Simulation summary

Crystal; Space group; System; Method; Remark; Result
amorphous InGaZnO4 of low density (5.53 g/cm³); -; "Zn atom (bonded to 4 O; 3.43 Å from the defect) at an O vacancy holding two H (charge 0; as two H on metals; the missing O was bonded to 1 In and 2 Ga; nearest metals Ga at 1.6 Å, In at 2.2 Å, Ga at 2.5 Å, Zn at 2.9 Å and Ga at 3.6 Å)"; HSE06 on r²SCAN geometries; "such values missed their lab check; a learned potential made the glass"; quadrupole coupling C_Q of ⁶⁷Zn 14.8 MHz
vacancy–substitutional complex V_Te–Ta_Mo in a freestanding 2H-MoTe2 sheet; -; -; r²SCAN+rVV10; "the carrier is lower when delocalised; such values missed their lab check"; "transition level above valence band (+1/0) -0.25 eV; transition level below conduction band (+1/0) 1.42 eV; transition level relative to the vacuum level (+1/0) -5.32 eV"
loss of one Br atom from adsorbed SiHBr to the surface, forming SiH* and Br*, on Si-terminated MoSi2(112) in the tetragonal phase; -; -; rev-vdW-DF2; "not checked against measurements; the surface itself rearranges"; reaction energy (each species adsorbed separately) -0.34 eV
wurtzite AlN with B on 4.17% of the cation sites; -; (0001) film at +3% biaxial strain, one quasi-random Al46B2N48 cell; DFT-r2SCAN; not checked against measurements; "static permittivity perpendicular to c (at fixed strain) 8.83; static permittivity along c (at fixed strain) 9.90"
α-Al2O3; -; interstitial phosphorus diffusion, path: the lowest for long-range travel, charge -1; DFT-PBEsol; "a rival form or path lies close; not checked against measurements"; "lowest principal value of the saddle's elastic dipole less the ground state's orientation average (positive if it expands the crystal) -0.6 eV; middle principal value of the saddle's elastic dipole less the ground state's orientation average (positive if it expands the crystal) 4.7 eV; highest principal value of the saddle's elastic dipole less the ground state's orientation average (positive if it expands the crystal) 22.3 eV"
a-InGaZnO (In:Ga:Zn = 4:1:1); -; "In atom (bonded to 6 O; 2.72 Å from the defect) at interstitial H (charge +1; as a hydroxyl; nearest metals In at 2.7 Å, Ga at 2.7 Å, In at 2.7 Å, In at 2.8 Å and In at 2.9 Å)"; DFT-r2SCAN; "not checked against measurements; a learned potential made the glass; without the cell's charged background, about 0.2 eV higher per unit of positive charge; with the core hole its sign may differ"; "initial-state In 1s binding-energy shift (relative to its element's mean in the defect-free film) 0.52 eV; initial-state In 1s binding-energy shift (relative to the same atom without the defect) 0.23 eV"
F-exchanged Si(100)-(2×1):H (one H per dimer atom) with 5.1 H per nm² converted to F; -; periodic surface cell, 1.18 nm² in area; r²SCAN+rVV10; -; number of broken back bonds in the cell 0.0
reaction Ru(cymene)(chd)* → Ru(cyclo[C(CH(CH2)(CH3))CHCHC(CH3)CHCH])(chd)* + H* on Ru(10-15); -; chd: 1,3-cyclohexadiene, cymene: p-cymene; rev-vdW-DF2; this method puts whole depositions too far uphill; reaction energy (each species adsorbed separately) 0.08 eV
neutral Al atom interacting with a neutral La atom in vacuum; -; spin treatment: unrestricted, state: lowest found; scalar-relativistic r²SCAN; -; "net number of unpaired spins (0.7 Å apart) 4; net number of unpaired spins (0.8 Å apart) 4; net number of unpaired spins (0.9 Å apart) 4; net number of unpaired spins (1 Å apart) 4; net number of unpaired spins (1.1 Å apart) 4; net number of unpaired spins (1.2 Å apart) 4"
gas-phase dissociative electron attachment e⁻ + SiMe(NMe2)2 → SiMe(NMe2) + NMe2⁻; -; -; r²SCAN-D4//ωB97X-D3(BJ); not checked against measurements; thermochemical threshold energy at 0 K 1.86 eV
Al(CH3)3 adsorbed on Al-terminated Al3Ti(110); -; -; detailed balance with unit sticking on r²SCAN+rVV10//rev-vdW-DF2; "the same calculation in rev-vdW-DF2 missed its lab check on binding energies; some starts fell apart, so it may be short-lived"; "log10 of the desorption rate constant in s⁻¹ (200 °C) 6.9; log10 of the desorption rate constant in s⁻¹ (300 °C) 8.8; log10 of the desorption rate constant in s⁻¹ (400 °C) 10.1"
Pca21-phase Hf0.5Zr0.5O2 doped with 3.12% Al and 3.12% Y (cation-site basis) and containing 1.56% compensating O vacancies (O-site basis); -; σ = 0, Hf15Zr15AlYO63 SQS (one configuration), homogeneous P reversal through P4_2/nmc; DFT-r2SCAN; not checked against measurements; "switching barrier 39.4 meV per formula unit; energy of the reversed state relative to the start, with the dopants left in place 13.8 meV per formula unit; spontaneous polarization (half the charge switched along c) 45.1 μC/cm²"
transition structure for formation of MoO(CH3)F3 and Al(CH3)2F via gas-phase ligand exchange of MoOF4 with Al(CH3)3; -; singlet PES, step 2/2; ωB97X-D3(BJ); -; "magnitude of the imaginary frequency 69 cm-1; total Hirshfeld charge on the first reactant's atoms -0.16 e"
missing oxygen atom in amorphous In-Zn oxide with an In-to-Zn atomic ratio of 1:3; -; 153-atom supercell, sample 1; HSE06 (relaxed in HSE06); "a learned potential made the glass; not checked against measurements; the RPA puts such levels lower in energy"; transition level below conduction band (+2/0, between each charge's most stable site) -0.19 eV
an isolated pair of neutral In and Re atoms; -; lowest electronic state found, head-on collision, by centre-of-mass energy; scalar-relativistic Hartree-Fock; "not checked against measurements; lacks spin-orbit coupling, which matters here"; "distance of closest approach (at 3 eV) 2.169 Å; distance of closest approach (at 10 eV) 1.853 Å; distance of closest approach (at 30 eV) 1.570 Å; distance of closest approach (at 100 eV) 1.254 Å"
the gas-phase reaction VO(NMe2)3 → VO(NMe2)2 + NMe2; -; -; PBE0-D3(BJ); not checked against measurements; "bond dissociation enthalpy at 298 K 263.8 kJ/mol; reaction entropy at 298 K and 1 bar 196 J/(mol K)"
gas-phase reaction Ru(CH2CHCHCH2)(CO)3 → Ru(CO)3 + CH2CHCHCH2; -; -; a collision-limit estimate on ωB97M(2)//PBE0-D3(BJ) with Lindemann falloff; not checked against measurements; log10 of an upper bound on the rate constant in s⁻¹ (300 °C, in 100 Pa of N2) -7.1
gas-phase reaction HN(CH3)2 + cyclo[OSiH2OSiH2OSiH2] → CH3N(CH3)SiH2OSiH2OSiH2OH; -; "second reactant: a molecular model of a siloxane ring of three Si; surface modeled: silica"; transition-state theory with Eckart tunneling on PW6B95-D3(BJ)//ωB97X-D3(BJ); not checked against measurements; "log10 of the rate constant in cm³ molecule⁻¹ s⁻¹ (100 °C, high-pressure limit) -27.1; log10 of the rate constant in cm³ molecule⁻¹ s⁻¹ (200 °C, high-pressure limit) -24.4; log10 of the rate constant in cm³ molecule⁻¹ s⁻¹ (300 °C, high-pressure limit) -22.6; log10 of the rate constant in cm³ molecule⁻¹ s⁻¹ (400 °C, high-pressure limit) -21.3"
Ti(HBr)(NH)Br2 adsorbed on the N/Ti-terminated TiN(100) surface; -; -; rev-vdW-DF2; some starts fell apart, so it may be short-lived; "net Bader charge on the adsorbate -0.54 e; work function change on adsorption (one adsorbate per 1.07 nm²) 0.49 eV; highest harmonic wavenumber of the adsorbate 3416 cm-1"
baddeleyite-type HfO2; -; point defect Ir_Hf, total spin moment of 0 μB in the -1 charge state and 1 μB in the -2 charge state; r²SCAN + one-dimensional multiphonon theory with HSE06 coupling; "a lower electronic state was found; one charge is never the lowest (negative U); the carrier changes its orbital on the way; one vibration describes it poorly; from an extrapolated curve; such values missed their lab check badly, and real capture can be far faster"; direct multiphonon capture cross-section at 300 K (electron capture at charge -1) 6.4e-24 cm²
zinc-blende AlAs; F-43m; interstitial W; G0W0 from r²SCAN + r²SCAN relaxation energies; "a lower state may be missing; spin-orbit coupling matters here, and is left out; less sure for a partly filled d or f shell; not converged with the cell's size; not checked against measurements"; transition level above valence band (+1/0) 1.27 eV
alpha-quartz SiO2; -; Ge_Si–B_Si complex, 0 charge state, S = 1/2, symmetry close to C1; PBEsol on HSE06 geometries; -; "net spin on all the B atoms 0.00 electrons; net spin on all the Ge atoms -0.01 electrons; net spin on all the O atoms 1.01 electrons; net spin on all the Si atoms 0.00 electrons"
polar orthorhombic (Pca21) ZrO2 with Ca on 3.12% of the cation sites and compensating vacancies on 1.56% of the O sites; -; (111) film at 0% biaxial strain, one quasi-random Zr31CaO63 cell, uniform polarization reversal through the tetragonal structure; HSE06 on r²SCAN+rVV10 geometries; not checked against measurements; switching barrier 30.9 meV per formula unit
α-PdCl2 (110); -; reaction Pd* + 2 Cl* → Pd vacancy + PdCl2(g) at a top Pd atom (originally bonded to 4 Cl), periodic surface cell, 1.55 nm² in area; HSE06-D3(BJ)//r²SCAN+rVV10; "not checked against measurements; another spin state is close in energy"; desorption energy of the etch product 5.58 eV
Ca3Pd; Pnma; r2SCAN-optimized geometry with lattice parameters c < a < b; DFT-PBEsol; -; "ballistic conductance per area (across the (001) plane) 0.289 ×10¹⁵ S/m²; ballistic conductance per area (across the (100) plane) 0.260 ×10¹⁵ S/m²; ballistic conductance per area (across the (010) plane) 0.210 ×10¹⁵ S/m²; ballistic conductance per area (across the (110) plane) 0.251 ×10¹⁵ S/m²; ballistic conductance per area (across the (101) plane) 0.266 ×10¹⁵ S/m²; ballistic conductance per area (across the (011) plane) 0.268 ×10¹⁵ S/m²"
near-interface V_O in a HfO2/SiO2/Si(110) heterostructure; -; site bound to 3 Hf in a-HfO2, 4.8 Å away from interface 2, the first between SiO2 and HfO2; DFT-HSE06; "one site in one model; shallow levels aren't counted; a lower structure may be missing"; "stable charge with the Fermi level at the VBM of Si 2 e; stable charge with the Fermi level at the CBM of Si 1 e"
AlN; -; point defect Sn_Al, charge -1, atom: Al with 5 N at 1.95 to 2.04 Å, 4.7 Å from the defect; DFT-r2SCAN; -; "Bader charge of Al (ground state) 2.42 e; change in the Bader charge of Al (from the perfect crystal) 0.02 e"
the reaction Al(N(CH3)2)3I* → Al(N(CH3)2)3* + I* on Al-terminated θ-CuAl2(001); -; -; optB88-vdW//rev-vdW-DF2; the same calculation in rev-vdW-DF2 missed its lab check; activation barrier from the adsorbed reactant 0.83 eV
H⁻ + SiH(SH)⁺ ion-pair channel of gas-phase SiH2(SH) under electron impact; -; -; PBE0-D3(BJ)//ωB97X-D3(BJ); not checked against measurements; thermochemical threshold energy at 0 K 10.45 eV
gas-phase reaction ReCp(CO)2(OH2) → ReCp(CO)2 + H2O; -; -; a collision-limit estimate on ωB97M(2)//PBE0-D3(BJ); not checked against measurements; "log10 of an upper bound on the high-pressure rate constant in s⁻¹ (200 °C) 5.8; log10 of an upper bound on the high-pressure rate constant in s⁻¹ (300 °C) 7.8; log10 of an upper bound on the high-pressure rate constant in s⁻¹ (400 °C) 9.2"
clean (111) surface of iridium; -; "N atom (in C6H18N3Si; bonded to 2 C and Si) of reacted SiH(NMe2)3 (split into C6H18N3Si (on Ir) and H (on Ir)), adsorbed at an areal density of 0.98/nm²"; RPBE ΔSCF on r²SCAN+rVV10 geometries; "its lab check passed, but had no case like this; other products may be lower; the hole is probably overscreened in this small cell"; core-level N 1s binding energy (from the Fermi level, calibrated to one measured line) 398.52 eV
wurtzite AlN with Ca on 8.33% of the cation sites and Ge on 8.33% of the cation sites; -; stress-free, one quasi-random Al40Ca4Ge4N48 cell, lowest unconstrained path found for polarization reversal in 48 formula units; r²SCAN+rVV10; not checked against measurements; switching barrier 79.3 meV per formula unit